First-principles data

GGA-PBEsol gives La$_3$CrAl$_3$Ge$_2$ (P31m) a unit-cell parameter a of 7.158 Å and a length of lattice vector c of 4.428 Å.
GGA-PBEsol predicts that MgHfPt$_2$Bi$_2$ (I$\bar{4}$2d) has a unit-cell parameter a of 6.450 Å, a length of lattice vector c of 12.93 Å, a density of 12.48 g/cm³, a nearest-neighbor distance averaged over all atoms of 2.768 Å and a minimum distance between any two atoms of 2.726 Å.
r²SCAN predicts that a S-on-N substitution (site 4 of 7) in Sc$_4$Al$_3$N$_7$ (Cm) (on 1 of 21 sublattice sites) has a unit-cell parameter a of 10.22 Å, a b lattice parameter of 3.083 Å, a length of lattice vector c of 9.291 Å, a mean dopant-site bond length (CN = 6) of 2.382 Å and a volume change per atom of 2.852 %.
r²SCAN gives a Sr-on-Ca substitution in Ca$_2$RuZn$_3$ (R$\bar{3}$m) (on 1 of 8 sublattice sites) a unit-cell parameter a of 5.476 Å, a length of lattice vector c of 13.07 Å, a mean dopant-site bond length (CN = 16) of 3.252 Å and a volume change per atom of 1.381 %.
r²SCAN gives a Cd-on-In substitution in NaAg$_2$InCl$_6$ (R3) (dopant: Cd, 25%) a unit-cell parameter a of 6.760 Å, a length of lattice vector c of 18.38 Å, a mean dopant-site bond length (CN = 6) of 2.648 Å and a volume change per atom of -0.180 %.
r²SCAN gives Hf$_3$Pd$_2$Al$_7$ (C2/m) a unit-cell parameter a of 9.090 Å, a b lattice parameter of 5.248 Å and a length of lattice vector c of 8.836 Å.
r²SCAN predicts that a B-on-C substitution (site 2 of 2) in CsCaCO$_3$F (P$\bar{6}$2m) (on 1 of 6 sublattice sites) has a unit-cell parameter a of 9.317 Å, a length of lattice vector c of 4.562 Å, a mean dopant-site bond length (CN = 3) of 1.365 Å and a volume change per atom of 0.456 %.
GGA-PBEsol predicts that Ba$_3$Al$_4$ (Immm) has a unit-cell parameter a of 4.565 Å, a b lattice parameter of 5.083 Å, a length of lattice vector c of 20.36 Å, a density of 3.655 g/cm³, a nearest-neighbor distance averaged over all atoms of 3.031 Å and a minimum distance between any two atoms of 2.631 Å.